* BiBa₆I₅ (C2/m): r²SCAN+rVV10 electrons per atom (filled shells, I 5p) 5.7, band centre from the Fermi level (filled shells, I 5p) -5.68 eV
* FeCdLi₂F₆ (P1): DFT-HSE06 theoretical least direct gap 2.79 eV
* Mg₃Cs₂Te₄ (Ibam): r²SCAN+rVV10 electrons per atom (filled shells, Cs 5p) 6.0, band centre from the valence band top (filled shells, Cs 5p) -8.13 eV, electrons per atom (filled shells, Te 5s) 1.9, band centre from the valence band top (filled shells, Te 5s) -9.81 eV, electrons per atom (filled shells, Te 5p) 5.3, band centre from the valence band top (filled shells, Te 5p) -1.20 eV
* TlKSb₂O₄ (C2): DFT-r2SCAN volume 20 Å³ per atom
* KCu3P3O8F6 (C2/c): r²SCAN+U magnetic moment 0.1 μB per atom
* Pd₂ErSi (Pnma): DFT-r2SCAN absorption of a small sphere in water (400 to 700 nm) 17 μm²/μm³, absorption of a small sphere in water (700 to 1350 nm) 5.0 μm²/μm³
* CH4N5Cl (Cc): DFT-HSE06 theoretical least direct gap 5.08 eV, theoretical band gap with spin-orbit coupling 4.99 eV
* YSrCsBr₆ (P3̄1c): r²SCAN+rVV10 volume 42 Å³ per atom
* InZr₄Ge (P4/mcc): DFT-r2SCAN unscreened plasma energy of free electrons 3.21 eV, least unscreened plasma energy over polarisations 2.85 eV, lowest plasmon 15.88 eV, sunlight absorbed by an opaque piece 45 %, daylight through a 10 nm film 27 %, width of hyperbolic range 0.00 eV
* Al₅Zn₂Sr (Immm): DFT-r2SCAN unscreened plasma energy of free electrons 4.40 eV, least unscreened plasma energy over polarisations 3.08 eV, lowest plasmon 13.34 eV, sunlight absorbed by an opaque piece 31 %, daylight through a 10 nm film 9 %, width of hyperbolic range 0.03 eV
* RuNiSi (Pnma): DFT-r2SCAN formation energy -0.5 eV per atom
* PdY₄Te (Pnma): DFT-r2SCAN magnetic moment 0.3 μB per atom